First-principles data

1. HfZrAl2 in Amm2: r2SCAN states at the Fermi level 0.55 per eV per atom